Calculated properties

1. K2SeI4 (I4/mmm), +2.25% shear strain between [001] and [110]: r²SCAN energy relative to the unstrained structure 0.251 meV atom⁻¹, tangential stress 0.082 GPa
2. B1 TaC, uniaxial strain ε = +3% along [110]: HSEsol (remark: doubtful) energy relative to the unstrained structure 15.95 meV atom⁻¹
3. h-BN (P63/mmc), +2.4% uniaxial strain along [1-100]: rev-vdW-DF2 energy relative to the unstrained structure 12.91 meV atom⁻¹, uniaxial stress (+ tensile, − compressive) 19.24 GPa
4. orthorhombic ZrHf2N (Cmmm), uniaxial strain ε = -1.2% along [010]: MACE-MPA-0 (machine-learned potential) energy relative to the unstrained structure 1.477 meV atom⁻¹, uniaxial stress (+ tensile, − compressive) -2.201 GPa
5. triclinic MoLuO4Br (P-1), uniaxial strain ε = +1.6% along [001]: r²SCAN energy relative to the unstrained structure 1.372 meV atom⁻¹, uniaxial stress (+ tensile, − compressive) 1.592 GPa
6. 4H-ZnS, uniaxial strain ε = -1% along [11-20]: PBEsol energy relative to the unstrained structure 0.576 meV atom⁻¹, uniaxial stress (+ tensile, − compressive) -0.962 GPa
7. rhombohedral ordered Sr0.5Ca0.5S (R-3m), ε_biax = +3% in the (10-10) plane: r²SCAN energy relative to the unstrained structure 14.90 meV atom⁻¹, average in-plane normal stress (+ tensile, − compressive) 3.102 GPa
8. tetragonal PdPt3 (I4/mmm), ε_biax = +3% in the (001) plane, all other strains zero: EAM (force field) energy relative to the unstrained structure 43.70 meV atom⁻¹, average in-plane normal stress (+ tensile, − compressive) 13.95 GPa
9. CaC2-type SrC2, ε_biax = +2.4% in the (110) plane, all other strains zero: SevenNet-l3i5 (machine-learned potential) energy relative to the unstrained structure 9.590 meV atom⁻¹, average in-plane normal stress (+ tensile, − compressive) 3.081 GPa
10. CsAcSeTe (R3m), -1.6% uniaxial strain along [0001]: PET-OMat-S (machine-learned potential) energy relative to the unstrained structure 1.040 meV atom⁻¹, uniaxial stress (+ tensile, − compressive) -0.491 GPa
11. GaAlAsSb (P3m1), -3.6% biaxial strain in the (0001) plane, other dimensions held: PET-OMat-S (machine-learned potential) energy relative to the unstrained structure 32.23 meV atom⁻¹, average in-plane normal stress (+ tensile, − compressive) -5.808 GPa
12. rock-salt CaTe (Fm-3m), ε_biax = +4.5% in the (110) plane: r²SCAN energy relative to the unstrained structure 30.43 meV atom⁻¹, average in-plane normal stress (+ tensile, − compressive) 3.169 GPa
13. monoclinic ordered In0.5Ga0.5As (Cm), ε_biax = +1.5% in the (001) plane: r²SCAN energy relative to the unstrained structure 3.958 meV atom⁻¹, average in-plane normal stress (+ tensile, − compressive) 1.622 GPa
14. tetragonal Al3Cu3NbTa (P4mm), ε_biax = -3% in the (001) plane: PET-OMAD-S (machine-learned potential) energy relative to the unstrained structure 18.75 meV atom⁻¹, average in-plane normal stress (+ tensile, − compressive) -7.098 GPa
15. InAl2NP2 (I-4m2), -4.5% uniaxial strain along [001]: WC energy relative to the unstrained structure 6.697 meV atom⁻¹, uniaxial stress (+ tensile, − compressive) -2.571 GPa
16. rhombohedral BiRbK2F6 (R3), ε_biax = +1% in the (11-20) plane: LDA energy relative to the unstrained structure 0.402 meV atom⁻¹, average in-plane normal stress (+ tensile, − compressive) 0.315 GPa
17. Ir2CuZn (P4mm), +1.5% uniaxial strain along [100]: MACE-MPA-0 (machine-learned potential) energy relative to the unstrained structure 2.584 meV atom⁻¹, uniaxial stress (+ tensile, − compressive) 3.902 GPa
18. tetragonal In4RbI5 (I4/m), ε_biax = +2.25% in the (001) plane: PBEsol energy relative to the unstrained structure 5.270 meV atom⁻¹, average in-plane normal stress (+ tensile, − compressive) 0.846 GPa
19. SnSi3 (Cmcm), -2.25% biaxial strain in the (100) plane: r²SCAN (remark: doubtful) energy relative to the unstrained structure 9.903 meV atom⁻¹
20. A15 IrMo3, uniaxial strain ε = -1% along [111]: PET-OMat-S (machine-learned potential) energy relative to the unstrained structure 0.854 meV atom⁻¹, uniaxial stress (+ tensile, − compressive) -1.823 GPa
21. orthorhombic ZnCd3Te3S (Pmm2), uniaxial strain ε = -1% along [001]: PBEsol energy relative to the unstrained structure 0.249 meV atom⁻¹, uniaxial stress (+ tensile, − compressive) -0.264 GPa
22. rhombohedral ordered Hg0.2Zn0.8Te (R3m), uniaxial ε_[1-100] = +3%, ε⊥ = 0: PBEsol energy relative to the unstrained structure 6.284 meV atom⁻¹, uniaxial stress (+ tensile, − compressive) 2.254 GPa
23. MnFeInGa (Pmmm), -3% biaxial strain in the (010) plane: SevenNet-l3i5 (machine-learned potential) (remark: doubtful: it relaxed to a cell whose proportions differ from the given one's by over 8%) energy relative to the unstrained structure 8.745 meV atom⁻¹, average in-plane normal stress (+ tensile, − compressive) -3.485 GPa
24. hexagonal CdHOBr (P63mc), ε_biax = +4.5% in the (0001) plane: PBEsol energy relative to the unstrained structure 17.45 meV atom⁻¹, average in-plane normal stress (+ tensile, − compressive) 3.678 GPa